r2SCAN run on trigonal ordered Sc₀.₅Al₀.₅N (space group P3̄m1) finished: elastic stiffness constant C33 = 559.1 GPa, elastic stiffness constant C44 = 165.6 GPa, Poisson's ratio ν_H in the Hill approximation = 0.208, longitudinal sound speed in the polycrystalline material = 10.51 km/s, aggregate shear-wave velocity V_S = 6.382 km/s, θ_D from the mean sound velocity = 979.5 K
PBEsol run on rhombohedral Al₃PdHf₂ (space group R3̄m) finished: elastic stiffness constant C33 = 274.3 GPa, elastic stiffness constant C44 = 80.96 GPa, Poisson's ratio ν_H in the Hill approximation = 0.247, longitudinal sound speed in the polycrystalline material = 5.331 km/s, aggregate shear-wave velocity V_S = 3.092 km/s, θ_D from the mean sound velocity = 399.8 K
HSEsol run on tetragonal Cu₂Nb (space group I4/mmm) finished: elastic stiffness constant C33 = 213.8 GPa, elastic stiffness constant C44 = 101.5 GPa, Poisson's ratio ν_H in the Hill approximation = 0.361, longitudinal sound speed in the polycrystalline material = 5.106 km/s, aggregate shear-wave velocity V_S = 2.380 km/s, θ_D from the mean sound velocity = 335.2 K
HSE06+D3(BJ) run on trigonal TiNbSSe₃ (space group P3m1) finished: elastic stiffness constant C33 = 69.62 GPa, elastic stiffness constant C44 = 12.77 GPa, Poisson's ratio ν_H in the Hill approximation = 0.270
PBEsol run on rutile-type silica finished: elastic stiffness constant C33 = 716.2 GPa, elastic stiffness constant C44 = 241.5 GPa, Poisson's ratio ν_H in the Hill approximation = 0.210, longitudinal sound speed in the polycrystalline material = 11.68 km/s, aggregate shear-wave velocity V_S = 7.073 km/s, θ_D from the mean sound velocity = 1170 K; vs experiment: C33 776 GPa (stishovite (rutile structure), 298 K), C44 252 GPa (stishovite (rutile structure), 298 K), Poisson's ratio 0.217 (stishovite, 298 K, isotropic aggregate average from single-crystal elastic constants), longitudinal speed of sound 11.9 km/s (stishovite), transverse speed of sound 7.36 km/s (stishovite, 298 K, isotropic average from elastic moduli), Debye temperature 1217 K (stishovite, from elastic constants, from room-temperature mean sound velocity)
HSE06 run on RhAl3 (space group P63/mmc) finished: elastic stiffness constant C33 = 327.2 GPa, elastic stiffness constant C44 = 57.72 GPa, Poisson's ratio ν_H in the Hill approximation = 0.311, longitudinal sound speed in the polycrystalline material = 6.832 km/s, aggregate shear-wave velocity V_S = 3.581 km/s, θ_D from the mean sound velocity = 482.6 K
PBEsol run on tetragonal AlScBeSe₄ (space group I4̄) finished: elastic stiffness constant C33 = 46.85 GPa, elastic stiffness constant C44 = 22.06 GPa, Poisson's ratio ν_H in the Hill approximation = 0.345, longitudinal sound speed in the polycrystalline material = 3.859 km/s, aggregate shear-wave velocity V_S = 1.875 km/s, θ_D from the mean sound velocity = 217.5 K
r2SCAN run on hexagonal Pt₃ZrSi₂ (space group P6/mmm) finished: elastic stiffness constant C33 = 385.8 GPa, elastic stiffness constant C44 = 41.78 GPa, Poisson's ratio ν_H in the Hill approximation = 0.389, longitudinal sound speed in the polycrystalline material = 4.667 km/s, aggregate shear-wave velocity V_S = 1.986 km/s, θ_D from the mean sound velocity = 264.4 K
PBEsol run on trigonal InB₂P₂Sb (space group P3m1) finished: elastic stiffness constant C33 = 230.1 GPa, elastic stiffness constant C44 = 47.19 GPa, Poisson's ratio ν_H in the Hill approximation = 0.281, hardness (Vickers, empirical estimate) = 6.994 GPa, longitudinal sound speed in the polycrystalline material = 5.551 km/s, aggregate shear-wave velocity V_S = 3.062 km/s
PBEsol run on trigonal GaIn₅N₅As (space group P3m1) finished: elastic stiffness constant C33 = 200.2 GPa, elastic stiffness constant C44 = 20.48 GPa, Poisson's ratio ν_H in the Hill approximation = 0.365, hardness (Vickers, empirical estimate) = 5.052 GPa, longitudinal sound speed in the polycrystalline material = 4.875 km/s, aggregate shear-wave velocity V_S = 2.245 km/s
PBEsol run on trigonal Sn₄Ge₇Pb (space group P3m1) finished: elastic stiffness constant C33 = 109.5 GPa, elastic stiffness constant C44 = 23.75 GPa, Poisson's ratio ν_H in the Hill approximation = 0.281, longitudinal sound speed in the polycrystalline material = 3.832 km/s, aggregate shear-wave velocity V_S = 2.114 km/s, θ_D from the mean sound velocity = 230.8 K
PBEsol run on TaTi2C2N (space group P3m1) finished: elastic stiffness constant C33 = 515.7 GPa, elastic stiffness constant C44 = 216.5 GPa, direction-averaged Drude plasma frequency = 5.717 eV, Drude ħω_p (ab-plane component) = 6.020 eV, free-carrier plasma energy in the c direction = 5.056 eV, product of resistivity and electron mean free path, averaged over directions = 9.803 10⁻¹⁶ Ω m²
PBEsol run on tetragonal AgYLaCa (space group P4mm) finished: elastic stiffness constant C33 = 35.47 GPa, elastic stiffness constant C44 = 24.88 GPa, direction-averaged Drude plasma frequency = 2.833 eV, Drude ħω_p (ab-plane component) = 3.151 eV, free-carrier plasma energy in the c direction = 2.055 eV, product of resistivity and electron mean free path, averaged over directions = 20.96 10⁻¹⁶ Ω m²
HSE06 run on tetragonal CuNiHf₄ (space group P4/mmm) finished: elastic stiffness constant C33 = 176.2 GPa, elastic stiffness constant C44 = 63.93 GPa, Poisson's ratio ν_H in the Hill approximation = 0.290, longitudinal sound speed in the polycrystalline material = 4.082 km/s, aggregate shear-wave velocity V_S = 2.221 km/s, θ_D from the mean sound velocity = 279.1 K
B3LYP+SOC run on tetragonal CdLi₂I₄ (space group I4̄2m) finished: elastic stiffness constant C33 = 13.68 GPa, elastic stiffness constant C44 = 6.75 GPa, Poisson's ratio ν_H in the Hill approximation = 0.259, longitudinal sound speed in the polycrystalline material = 1.951 km/s, aggregate shear-wave velocity V_S = 1.113 km/s, θ_D from the mean sound velocity = 106.8 K
HSE06 run on hexagonal InZrHf (space group P6₃/mmc) finished: elastic stiffness constant C33 = 207.1 GPa, elastic stiffness constant C44 = 55.46 GPa, largest normal-mode wavenumber at the simulation cell's Brillouin-zone center = 173.2 1/cm, mixing energy relative to Zr₂In and Hf₂In in the P63/mmc structure = 1.811 meV atom⁻¹, Poisson's ratio ν_H in the Hill approximation = 0.287, longitudinal sound speed in the polycrystalline material = 4.320 km/s